DFT results

Q: What does r2SCAN+rVV10 give for the band of the Si-H stretch of SiH2 bonded to two Si (4 modes per cell) at the reacting site before the step H* + H* → H2(g) (with one atom from each of two neighbouring top atoms that aren't dimerised (SiH-H and SiH-H); each site atom also has an outer H) on H-covered Si(001)-2×1 (2.4 nm² cell) (remark: not checked against measurements; this method's intensities are noisy on Si and Ge, and weak ones by twofold or more)?
A: The infrared intensity per cell for polarization perpendicular to the surface is 29 km/mol.

Q: What does DFT-PBEsol give for the band of the O-H stretch of hydrogen-bonded OH bonded to Si (the lower in wavenumber of 2 such; one mode per cell) at the reacting site before the step O-H* + SiMe2(NMe2)2 → O-SiMe(NMe2)2* + CH4 on a-SiO2 terminated by OH at an areal density of 4.1 nm⁻² (1.5 nm² cell) (remark: not checked against measurements; one small patch, and a learned potential made the glass; rough, from few k-points)?
A: The infrared band strength per cell, summed over the two in-plane axes is 2600 km/mol.

Q: What does DFT-PBEsol give for the band of the bend of OH bonded to two Al (the 3rd highest in wavenumber of 3 such; one mode per cell) at the reacting site before the step O-H* + HfI4 → O-HfI3* + HI on hydroxylated (0001) surface of α-Al2O3 at a bridging OH coverage of 15.3 nm⁻² (1.4 nm² cell) (remark: not checked against measurements; less sure, as it couples to atoms that were held; rough, from few k-points)?
A: The infrared band strength per cell, summed over the two in-plane axes is 670 km/mol.

Q: What does DFT-PBEsol give for the band of the scissor of AsH2 bonded to Ge (one mode per cell) at the reacting site after the step AsH3(g) → AsH2* + H* (at two bonded surface atoms (bare Ge and bare Ge)) on (110)-oriented germanium with hydrogen surface termination outside the reaction site (1.4 nm² cell) (remark: not checked against measurements; the product may have lower forms)?
A: The infrared intensity per cell for polarization perpendicular to the surface is 0.1 km/mol.